Simulation summary

crystal, system, method, remark, result
gas-phase dissociation Si(CH2tBu)F3 → SiF3 + CH2tBu, -, PBE0-D3(BJ)//ωB97X-D3(BJ), not checked against measurements, bond dissociation energy at 0 K 4.07 eV
the third transition state in the aqueous cleavage of the Si-O bond of SiF3-OB(OH)2 (a cluster model of borosilicate glass) by F⁻, "3 further explicit waters, etchant at 1 mol/L, associative path; at this point: 3 H transfers", B3LYP-D4/C-PCM, -, r(Si–O_leaving) 1.824 angstrom; unsigned wavenumber of the imaginary mode 598 cm⁻¹
amorphous In-Zn-O with In:Zn = 5:1, "O atom (bonded to 1 In and 2 Zn at 1.86 to 2.04 Å), defect-free, quenched sample 2", LAK on r2SCAN geometries, such values missed their lab check; a learned potential made the glass, ¹⁷O QCC (C_Q) 4.62 MHz
HF on Al-terminated Al3Ta(110), -, rev-vdW-DF2, this method missed its lab check on binding energies, "ΔG_ads (harmonic approximation, 200 °C, 10 Pa) 0.62 eV; ΔG_ads (harmonic approximation, 300 °C, 10 Pa) 0.80 eV; ΔG_ads (harmonic approximation, 400 °C, 10 Pa) 0.98 eV"